{"formula": "α-cristobalite SiO2(101) with 4.9 single silanols per nm²", "case": "C atom (in C8H21HfN2; bonded to 2 H, N and C; C-N 1.46 Å, C-C 1.53 Å; one of 3 alike) of the adsorbed product of the step O-Hf(NEt2)3* → O-HfH(NEt2)2* + EtN=CHMe (earlier: Hf(NEt2)4 binds at O-H and loses NEt2 as HNEt2), coverage 0.61 per nm²", "xc": "r2SCAN ΔSCF on r2SCAN+rVV10 geometries", "remark": "not checked against measurements; the product may have lower forms", "core-level C 1s binding-energy shift (relative to C bonded to 2 H, N and C in gaseous Hf(NEt2)4, a mean over 8 such atoms) [eV]": -0.11, "initial-state part of the C 1s shift (relative to C bonded to 2 H, N and C in gaseous Hf(NEt2)4, a mean over 8 such atoms) [eV]": 0.37, "final-state (screening) part of the C 1s shift (relative to C bonded to 2 H, N and C in gaseous Hf(NEt2)4, a mean over 8 such atoms) [eV]": -0.48}
{"formula": "HfO2(-111) (monoclinic, hydroxylated, 2.3 terminal OH nm⁻² + 2.3 bridging OH nm⁻²)", "case": "C atom (bonded to N and 3 C) of intact adsorbed tBuNH2, areal coverage of 0.76 per square nanometer", "xc": "HSE06 ΔSCF on r2SCAN+rVV10 geometries", "remark": "not checked against measurements", "core-level C 1s binding-energy shift (relative to C bonded to N and 3 C in gaseous tBuNH2) [eV]": -0.18}